Task: estimate the r2SCAN ΔSCF on r2SCAN+rVV10 geometries result for a surface Hf atom (bonded to 4 O, and to O of the adsorbate; 0.9 Å below the adsorbate-free surface's top heavy atom) beside intact adsorbed iPrOH on clean monoclinic HfO₂(001) slab (areal coverage of 0.95 per square nanometer) (remark: its lab check passed, but had no case like this; the surface is metastable, as it has a lower form; its calibration, in a metal, may not carry over; at best metastable, as a reacted form is lower; a bond of the surface opens; less sure for a transition metal in a compound).
Answer: Hf 4f7/2 core ionization energy (relative to the vacuum level of the surface with no adsorbate, calibrated using one experimental peak) 22.37 eV

Task: estimate the PBEsol ΔSCF on r2SCAN+rVV10 geometries result for a Hf atom (in C6H17HfN2O; bonded to 2 N and O, and to 2 O of the surface) of the adsorbed product of the step O-Hf(NEtMe)3* + H2O → O-Hf(NEtMe)2(OH)* + HNEtMe (earlier: Hf(NEtMe)4 binds at O-H and loses NEtMe as HNEtMe) on amorphous Ta2O5 with 4.7 OH per nm² (coverage 0.79 per nm²) (remark: its lab check passed, but had no case like this; one small patch, and a learned potential made the glass; the surface is metastable, as it has a lower form; its calibration, in a metal, may not carry over; the product may have lower forms; less sure for a transition metal in a compound).
Answer: Hf 4f7/2 core ionization energy (relative to the vacuum level of the surface with no adsorbate, calibrated using one experimental peak) 20.11 eV

Q: What does r2SCAN ΔSCF on r2SCAN+rVV10 geometries give for a Hf atom (in a molecule with no bond to the surface; bonded to 4 N) of intact adsorbed Hf(NEtMe)4 on (101)-oriented α-cristobalite SiO₂ with surface concentrations of 2.4 × 10¹⁴ OSi(CH3)3/cm² and 2.4 × 10¹⁴ OH/cm² (areal coverage of 0.61 per square nanometer) (remark: its lab check passed, but had no case like this; one of several forms of this termination; its calibration, in a metal, may not carry over; less sure for a transition metal in a compound)?
A: The Hf 4f7/2 core ionization energy (relative to the vacuum level of the surface with no adsorbate, calibrated using one experimental peak) is 19.54 eV.